DFT results

With PBE0-D3(BJ) on r2SCAN+rVV10 geometries, we obtain for the reaction Sn-O + H2O → Sn-OH + H-O of one molecule with one Sn-O bond in amorphous phase of ZnSnO3 (at one 2.13 Å bond picked as typical, with the attacked Sn bonded to 6 O, and the leaving O to 1 Zn and 2 Sn at angles of 102° and 134° to the bond) (remark: a learned potential made the glass; the molecule falls apart with no barrier; the attacked bond doesn't fully break) a computed Γ–Γ gap of the periodic cell in the product configuration of 2.84 eV.
With transition-state theory on RPBE//r2SCAN+rVV10, we obtain for the ligand transfer F* + HBr → Br* + HF, which hands Br to a top Si atom (originally bonded to 3 O and 1 F) on α-cristobalite SiO2(101) with 4.9 F per nm² (1.63 nm² cell) (remark: r2SCAN+rVV10 missed its lab check on barriers) a log10(rate/s⁻¹) per free site, from the gas at 1 Torr and 150 °C of -20.2, a log10(rate/s⁻¹) per free site, from the gas at 1 Torr and 250 °C of -15.9 and a log10(rate/s⁻¹) per free site, from the gas at 1 Torr and 350 °C of -12.9.
With r2SCAN on r2SCAN+rVV10 geometries, we obtain for an N atom (bonded to 2 C and Ti) of intact adsorbed Ti(NMe2)4 on adsorbate-free β-Si3N4(0001) (coverage 0.67 per nm²) (remark: the surface is metastable, as it has a lower form; at best metastable, as a reacted form is lower) an initial-state Bader charge of N (no core hole) of -1.22 e.
With r2SCAN with a full core hole, we obtain for an O atom (neighbours Ga at 1.87 Å (which has 4 O), Ga at 1.95 Å (4 O), Zn at 2.07 Å (4 O), Zn at 2.16 Å (4 O); 2.89 Å from the defect) at an O vacancy (charge +2; the missing O was bonded to 3 Zn; nearest metals Zn at 2.1 Å, Zn at 2.7 Å, Zn at 2.7 Å, Ga at 3.2 Å and Zn at 3.3 Å) in amorphous gallium zinc oxide with an atomic Ga:Zn ratio of 1:2 (remark: such values missed their lab check; a learned potential made the glass; includes a lasting rearrangement of the glass) a shift in the O K-edge absorption threshold with respect to the same atom without the defect of -0.15 eV and a defect-induced shift of the same atom's O K-edge absorption centroid of -0.06 eV.
Calculations on a Si–Si defect pair (SiHf–SiHf) in m-hafnia (charge +1, C1 symmetry) with DFT (r2SCAN) yield a mean Si–O distance (3 O neighbours) at the defect Si with the shorter distance to its nearest O, 96-site cell, 1 k-point of 1.659 Å, a mean distance from Si to 4 O neighbours for the defect's Si with the longer distance to its nearest O, 96-site cell, one k-point of 1.744 Å and a net spin magnetic moment of 1 μB.
Calculations on a Zn atom (bonded to 6 O; 3.64 Å from the defect) at an O vacancy holding one H (charge +1; as H on metal; the missing O was bonded to 1 In and 2 Zn; nearest metals Zn at 1.9 Å, Zn at 2.0 Å, In at 2.1 Å, In at 3.3 Å and Ga at 3.4 Å) in amorphous In-Ga-Zn oxide (In:Ga:Zn = 3:1:2) with LAK on r2SCAN geometries (remark: such values missed their lab check; a learned potential made the glass) yield a zinc-67 quadrupolar coupling C_Q of 14.0 MHz.
Calculations on a surface O atom (bonded to H, and to Si of the adsorbate; donating an H bond to O; 0.6 Å above the adsorbate-free surface's top heavy atom) beside reacted SiCl2 (turned into Cl2HOSi (with OH from the slab, on Si)) on silicon (100) surface (2×1) whose dimers each carry one hydrogen atom and one OH group, with all the groups on the same side of the row (coverage 0.85 per nm²) with HSE06 ΔSCF on r2SCAN+rVV10 geometries (remark: its lab check passed, but had no case like this; the surface is metastable, as it has a lower form; other products may be lower) yield a BE(O 1s) relative to E_vac of the surface prior to adsorption (single-line experimental calibration) of 536.48 eV.
Calculations on the reaction BHOC(CH3)(CHC(CH3)(O))* → acac* + BH* on Rh(100) (acac: acetylacetonate) with rev-vdW-DF2 (remark: this method missed its lab check; a bond is so stretched that an adsorbate may be little more than its pieces; a lower path, on which other bonds change too, may exist; the barrier may be far too high, as the path may not begin at the reactant's lowest pose; further bonds break past the saddle) yield an intrinsic activation energy of the surface step, from the adsorbed reactant of 0.91 eV.
Calculations on gaseous GeMe3(NiPr2) (name: (diisopropylamino)trimethylgermane) with ωB97X-D3(BJ) yield a ZPVE of 8.363 eV.
Calculations on Mg substituting for Si paired with vanadium substituting for Si in 4H-silicon carbide (4H polytype, charge -1, Cs symmetry, local vibrational mode: the 3rd highest of 5, mostly of atoms other than the defect's Mg, in a phonon gap) with DFT (r2SCAN) (remark: the structure may be metastable in r2SCAN) yield a mode KE fraction on one C at 2.07 Å from defect Mg (higher of 2 values) of 0.21, a lesser of the fractional contributions to the mode kinetic energy from the 2 C neighbours 2.07 Å away from the Mg of the defect of 0.17, a kinetic energy fraction of the mode localized on a C atom near the defect of 0.13 and a fractional contribution of the defect's magnesium atom to the kinetic energy of the mode of 0.06.
Calculations on atomic H adsorbed on Si-terminated IrSi(011) (axes b < a < c) precovered with 8.9 I per nm² (1.57 nm² cell) with RPBE//rev-vdW-DF2 (remark: the same calculation in rev-vdW-DF2 missed its lab check on clean surfaces) yield an energy of formation from H2(g) of -0.27 eV and an adsorption energy difference from the bare surface (positive if weaker) of -0.04 eV.
With optB88-vdW//rev-vdW-DF2, we obtain for CF3C(O)O* dissociation to CF2C(O)O* + F* on F/Ir(111) with an initial coverage of 7.8 F atoms/nm² (1.03 nm² cell) (remark: not checked against measurements) an energy change of the surface reaction, each species adsorbed on its own of 0.96 eV.